First-principles data

lead antimonate (Ima2) by G₀W₀@r²SCAN (with r²SCAN's spin-orbit coupling added) → theoretical least direct gap by G0W0 with spin-orbit coupling 3.78 eV, theoretical excess of the least direct gap over the band gap by G0W0 with spin-orbit coupling 0.16 eV